DFT results

When MnCo$_{6}$P$_{4}$ (P$\bar{6}$m2) is calculated with PBEsol, the ΔE$_{f}$ is -0.66 eV atom⁻¹.
We ran BEEF-vdW on Fe$_{7}$Ga$_{3}$ (C2/m) (remark: doubtful: it includes the strain energy of another functional's geometry) and found that its ΔE$_{f}$ is -0.11 eV atom⁻¹.
When In$_{5}$CP$_{2}$N$_{2}$ (C2/m) is calculated with LDA (remark: doubtful: it includes the strain energy of another functional's geometry), the ΔE$_{f}$ is 0.44 eV atom⁻¹.
When Cs$_{2}$Rb$_{2}$Ag$_{2}$PAs (Pm) is calculated with MACE-MPA-0 (machine-learned potential), the ΔE$_{f}$ is -0.33 eV atom⁻¹.
When Ag4CdGe2S7 (Cc) is calculated with PBEsol, the ΔE$_{f}$ is -0.31 eV atom⁻¹.
We ran HSE06 on Sc$_{4}$Co$_{2}$Cu (R$\bar{3}$m) (remark: doubtful: it includes the strain energy of another functional's geometry) and found that its ΔE$_{f}$ is -0.09 eV atom⁻¹.
When Ba$_{6}$PtS$_{5}$ (C2/m) is calculated with PBEsol, the ΔE$_{f}$ is -1.88 eV atom⁻¹.
When ordered Sr$_{1.75}$Ca$_{0.25}$Ni (P1) is calculated with PBEsol, the ΔE$_{f}$ is -0.03 eV atom⁻¹.
When arsenopyrite-type CoSb$_{2}$ is calculated with r²SCAN, the ΔE$_{f}$ is -0.11 eV atom⁻¹. Experiment gives CoSb2 (P21/c) a formation enthalpy of -54 kJ/mol (298 K).
When CaIn$_{2}$SnBi$_{2}$ (Pmc2$_{1}$) is calculated with LDA (remark: doubtful: it includes the strain energy of another functional's geometry), the ΔE$_{f}$ is -0.24 eV atom⁻¹.
When HfZrTiSiO$_{8}$ (I$\bar{4}$) is calculated with PBEsol, the ΔE$_{f}$ is -3.31 eV atom⁻¹.
We ran HSE06 on Ba$_{2}$Al$_{3}$GaO$_{8}$ (P3) and found that its ΔE$_{f}$ is -2.95 eV atom⁻¹.